Relaxed structures from a DFT study of these cases:
- the reaction Mn* + Cl* + CF3COOH(g) → Mn(CF3COO)* + HCl(g) at a top Mn atom (originally bonded to 5 Cl) on MnCl2(10-14)
- the reaction Mn(CF3COO)* + Cl* → Mn vacancy + MnCl(CF3COO)(g) at a top Mn atom (originally bonded to 5 Cl) on MnCl2(10-14)
- the reaction Mn* + 2 Cl* → Mn vacancy + MnCl2(g) at a top Mn atom (originally bonded to 5 Cl) on MnCl2(10-14)
- the reaction Mn* + 2 Cl* + CF3COOH(g) → Mn vacancy + MnCl(CF3COO)(g) + HCl(g) at a top Mn atom (originally bonded to 5 Cl) on MnCl2(10-14)
- the etch reaction MnCl2(s) + CF3COOH(g) → MnCl(CF3COO)(g) + HCl(g) of bulk MnCl2 (R-3m)
- a top Mn atom (originally bonded to 5 Cl) carrying 1 CF3COO (the surface has 1 Cl fewer) on MnCl2(10-14)

They can include metastable forms and reference structures, such as a clean host or a free molecule. Learned potentials proposed many of the starting structures, and made any amorphous part.

A slab (2 C, 47 Cl, 3 F, 24 Mn and 2 O atoms, net moment 120 μB), relaxed in r2SCAN+rVV10 with the first 18 atoms held:
78
Lattice="13.1473 0 0 5.2802 12.0403 0 0 0 27.5" pbc="T T F"
Cl 13.055 0.14 6
Cl 2.979 2.147 6
Cl 6.051 4.154 6
Cl 9.121 6.161 6
Cl 12.193 8.168 6
Cl 15.264 10.174 6
Cl 8.175 0.903 6.336
Cl 11.246 2.909 6.336
Cl 14.317 4.916 6.336
Cl 4.241 6.923 6.336
Cl 7.312 8.93 6.336
Cl 10.383 10.937 6.336
Mn 10.707 0.38 6.488
Mn 13.779 2.386 6.488
Mn 3.703 4.393 6.488
Mn 6.774 6.4 6.488
Mn 9.845 8.407 6.488
Mn 12.916 10.414 6.488
Mn 8.032 1.122 8.828
Mn 11.104 3.127 8.829
Mn 14.168 5.154 8.828
Mn 4.086 7.177 8.84
Mn 7.141 9.175 8.84
Mn 10.227 11.167 8.828
Cl 10.537 0.643 8.929
Cl 5.561 1.567 8.874
Cl 13.604 2.66 8.926
Cl 8.624 3.57 8.867
Cl 3.524 4.686 8.923
Cl 11.687 5.571 8.876
Cl 6.583 6.691 8.928
Cl 14.758 7.608 8.891
Cl 9.648 8.687 8.923
Cl 4.667 9.625 8.924
Cl 12.739 10.684 8.925
Cl 7.743 11.613 8.891
Cl 3.028 2.138 11.331
Cl 12.184 8.123 11.332
Cl 7.984 1.225 11.391
Mn 5.51 1.647 11.435
Cl 11.026 3.217 11.392
Mn 8.55 3.68 11.421
Cl 6.061 4.144 11.357
Cl 14.114 5.24 11.381
Mn 11.632 5.653 11.439
Cl 9.121 6.146 11.357
Cl 4.014 7.273 11.412
Cl 7.084 9.278 11.411
Cl 10.17 11.25 11.381
Cl 13.063 0.17 11.493
Mn 14.688 7.687 11.455
Mn 4.598 9.732 11.502
Cl 15.233 10.179 11.496
Mn 7.698 11.71 11.455
Mn 2.887 2.47 13.766
Mn 5.921 4.404 13.806
Mn 8.944 6.383 13.804
Mn 11.928 8.376 13.766
Cl 5.383 1.891 13.934
Cl 8.439 3.853 13.94
Cl 11.459 5.863 13.937
Mn 13.119 0.408 13.971
Cl 14.48 7.798 13.992
Cl 4.444 9.969 13.975
Mn 14.99 10.221 13.971
Cl 7.677 11.946 13.992
Cl 13.704 2.772 14.058
Cl 12.589 10.63 14.067
Cl 3.595 4.695 14.315
Cl 6.613 6.646 14.303
Cl 9.606 8.63 14.313
O 11.809 0.753 15.465
O 15.205 11.563 15.459
C 10.703 0.387 15.908
C 10.247 1.081 17.217
F 8.919 1.121 17.313
F 10.714 2.327 17.297
F 10.724 0.384 18.263

A slab (2 C, 47 Cl, 3 F, 24 Mn and 2 O atoms, net moment 120 μB), relaxed in r2SCAN+rVV10 with the first 18 atoms held:
78
Lattice="13.1473 0 0 5.2802 12.0403 0 0 0 27.5" pbc="T T F"
Cl 13.055 0.14 6
Cl 2.979 2.147 6
Cl 6.051 4.154 6
Cl 9.121 6.161 6
Cl 12.193 8.168 6
Cl 15.264 10.174 6
Cl 8.175 0.903 6.336
Cl 11.246 2.909 6.336
Cl 14.317 4.916 6.336
Cl 4.241 6.923 6.336
Cl 7.312 8.93 6.336
Cl 10.383 10.937 6.336
Mn 10.707 0.38 6.488
Mn 13.779 2.386 6.488
Mn 3.703 4.393 6.488
Mn 6.774 6.4 6.488
Mn 9.845 8.407 6.488
Mn 12.916 10.414 6.488
Mn 8.038 1.124 8.826
Mn 11.107 3.125 8.833
Mn 14.167 5.132 8.831
Mn 4.084 7.162 8.827
Mn 10.217 11.175 8.833
Cl 10.546 0.644 8.93
Cl 5.557 1.575 8.862
Cl 13.604 2.643 8.931
Cl 8.632 3.57 8.864
Cl 3.521 4.669 8.922
Cl 11.69 5.57 8.87
Cl 6.591 6.702 8.927
Cl 14.75 7.581 8.87
Cl 9.654 8.691 8.926
Mn 7.162 9.183 8.854
Cl 4.688 9.613 8.931
Cl 12.728 10.689 8.92
Cl 7.745 11.613 8.961
Cl 6.076 4.176 11.31
Cl 9.12 6.157 11.32
Cl 12.163 8.15 11.321
Cl 15.225 10.155 11.346
Cl 7.985 1.232 11.38
Mn 5.51 1.687 11.409
Cl 3.01 2.151 11.352
Cl 11.039 3.226 11.399
Mn 8.566 3.676 11.423
Cl 14.09 5.226 11.392
Mn 11.617 5.671 11.432
Cl 4.001 7.217 11.379
Mn 14.67 7.676 11.433
Cl 10.214 11.273 11.393
Cl 7.102 9.275 11.469
Mn 4.599 9.66 11.493
Cl 13.106 0.084 11.607
Mn 7.741 11.707 11.576
O 2.805 0.14 13.68
Mn 5.895 4.47 13.749
Mn 2.946 2.449 13.783
Mn 8.922 6.427 13.756
Mn 11.945 8.423 13.756
Mn 14.976 10.369 13.79
Cl 5.464 1.97 13.897
Cl 8.422 3.926 13.924
Cl 11.43 5.911 13.939
Cl 14.429 7.849 13.93
Cl 17.389 9.681 13.954
Mn 12.737 0.188 14.054
Cl 9.59 8.695 14.23
Cl 3.549 4.706 14.264
Cl 6.59 6.702 14.276
Cl 12.646 10.663 14.266
Cl 10.427 0.549 14.435
Cl 13.763 2.399 14.355
C 7.648 11.739 14.791
O 6.502 11.359 15.042
F 9.862 11.494 15.692
C 8.629 11.881 15.978
F 3.387 1.183 16.253
F 8.21 11.255 17.063

A slab (2 C, 47 Cl, 3 F, 24 Mn and 2 O atoms, net moment 120 μB), relaxed in r2SCAN+rVV10 with the first 18 atoms held:
78
Lattice="13.1473 0 0 5.2802 12.0403 0 0 0 27.5" pbc="T T F"
Cl 13.055 0.14 6
Cl 2.979 2.147 6
Cl 6.051 4.154 6
Cl 9.121 6.161 6
Cl 12.193 8.168 6
Cl 15.264 10.174 6
Cl 8.175 0.903 6.336
Cl 11.246 2.909 6.336
Cl 14.317 4.916 6.336
Cl 4.241 6.923 6.336
Cl 7.312 8.93 6.336
Cl 10.383 10.937 6.336
Mn 10.707 0.38 6.488
Mn 13.779 2.386 6.488
Mn 3.703 4.393 6.488
Mn 6.774 6.4 6.488
Mn 9.845 8.407 6.488
Mn 12.916 10.414 6.488
Mn 8.032 1.124 8.831
Mn 11.102 3.132 8.831
Mn 14.169 5.143 8.828
Mn 4.088 7.167 8.836
Mn 7.152 9.169 8.84
Mn 10.225 11.168 8.832
Cl 10.538 0.648 8.928
Cl 5.558 1.567 8.883
Cl 13.603 2.653 8.927
Cl 8.623 3.57 8.875
Cl 3.525 4.675 8.923
Cl 11.69 5.574 8.88
Cl 6.589 6.685 8.927
Cl 14.756 7.593 8.876
Cl 9.657 8.685 8.924
Cl 4.681 9.613 8.917
Cl 12.733 10.685 8.924
Cl 7.744 11.612 8.9
Cl 3.015 2.136 11.344
Cl 12.183 8.143 11.343
Cl 7.981 1.222 11.397
Mn 5.506 1.651 11.445
Cl 11.03 3.222 11.395
Mn 8.557 3.674 11.434
Cl 6.064 4.145 11.361
Cl 14.111 5.239 11.386
Mn 11.632 5.662 11.441
Cl 9.124 6.149 11.358
Cl 4.014 7.255 11.399
Mn 14.689 7.679 11.436
Cl 7.099 9.267 11.412
Cl 15.244 10.17 11.375
Cl 10.174 11.253 11.391
Cl 13.063 0.147 11.523
Mn 4.615 9.71 11.497
Mn 7.695 11.705 11.464
Mn 2.862 2.466 13.774
Mn 5.904 4.415 13.804
Mn 8.947 6.396 13.802
Mn 11.957 8.406 13.78
Mn 14.98 10.344 13.803
Cl 5.373 1.903 13.945
Cl 8.434 3.868 13.942
Cl 11.472 5.883 13.941
Mn 13.118 0.358 14.016
Cl 14.498 7.877 13.952
Cl 4.428 9.889 13.966
Cl 7.689 11.938 14
Cl 13.663 2.73 14.093
Cl 12.626 10.667 14.193
Cl 3.569 4.697 14.301
Cl 6.614 6.652 14.305
Cl 9.628 8.645 14.31
O 10.314 0.125 14.505
C 10.866 0.311 15.625
O 12.074 0.528 15.808
F 8.882 0.981 16.745
C 9.945 0.183 16.857
F 14.785 10.942 16.903
F 10.567 0.449 17.996

A slab (2 C, 47 Cl, 3 F, 24 Mn and 2 O atoms, net moment 120 μB), relaxed in r2SCAN+rVV10 with the first 18 atoms held:
78
Lattice="13.1473 0 0 5.2802 12.0403 0 0 0 27.5" pbc="T T F"
Cl 13.055 0.14 6
Cl 2.979 2.147 6
Cl 6.051 4.154 6
Cl 9.121 6.161 6
Cl 12.193 8.168 6
Cl 15.264 10.174 6
Cl 8.175 0.903 6.336
Cl 11.246 2.909 6.336
Cl 14.317 4.916 6.336
Cl 4.241 6.923 6.336
Cl 7.312 8.93 6.336
Cl 10.383 10.937 6.336
Mn 10.707 0.38 6.488
Mn 13.779 2.386 6.488
Mn 3.703 4.393 6.488
Mn 6.774 6.4 6.488
Mn 9.845 8.407 6.488
Mn 12.916 10.414 6.488
Mn 8.035 1.126 8.828
Mn 11.102 3.129 8.832
Mn 14.165 5.136 8.83
Mn 4.08 7.163 8.828
Mn 10.217 11.18 8.832
Cl 10.543 0.646 8.929
Cl 5.556 1.577 8.861
Cl 13.6 2.646 8.93
Cl 8.629 3.571 8.866
Cl 3.52 4.669 8.92
Cl 11.688 5.572 8.869
Cl 6.588 6.702 8.926
Cl 14.747 7.583 8.871
Cl 9.651 8.695 8.926
Mn 7.157 9.184 8.852
Cl 4.684 9.613 8.931
Cl 12.728 10.692 8.919
Cl 7.745 11.612 8.962
Cl 3.013 2.149 11.347
Cl 6.076 4.176 11.311
Cl 9.119 6.152 11.322
Cl 12.161 8.148 11.321
Cl 15.223 10.152 11.345
Cl 7.986 1.227 11.383
Mn 5.516 1.686 11.41
Cl 11.039 3.226 11.4
Mn 8.566 3.669 11.426
Cl 14.089 5.224 11.392
Mn 11.617 5.67 11.431
Cl 4 7.216 11.378
Mn 14.671 7.672 11.433
Cl 10.214 11.274 11.395
Cl 7.101 9.274 11.468
Mn 4.597 9.66 11.492
Cl 13.108 0.086 11.606
Mn 7.743 11.702 11.58
O 2.794 0.146 13.68
Mn 5.89 4.479 13.748
Mn 2.934 2.455 13.773
Mn 8.918 6.426 13.76
Mn 11.944 8.428 13.755
Mn 14.978 10.373 13.788
Cl 5.452 1.979 13.899
Cl 8.42 3.925 13.921
Cl 11.429 5.913 13.935
Cl 14.428 7.849 13.926
Cl 17.388 9.685 13.954
Mn 12.738 0.198 14.051
Cl 3.54 4.714 14.25
Cl 9.588 8.693 14.224
Cl 6.588 6.707 14.279
Cl 12.647 10.667 14.261
Cl 10.428 0.556 14.427
Cl 13.76 2.407 14.367
C 7.644 11.737 14.791
O 6.496 11.369 15.049
F 9.872 11.49 15.658
C 8.637 11.851 15.972
F 3.382 1.14 16.293
F 8.238 11.179 17.038

A molecule (2 C, 1 Cl, 3 F, 1 Mn and 2 O atoms, net moment 5 μB), relaxed in r2SCAN+rVV10:
9
pbc="F F F"
Mn -1.595 -1.524 -0.74
Cl -3.088 -2.93 -1.434
O 0.296 -0.655 -0.974
C 0.042 0.038 0.048
C 1.104 1.053 0.513
F 2.297 0.461 0.61
F 0.794 1.582 1.692
F 1.193 2.04 -0.388
O -1.044 -0.064 0.674
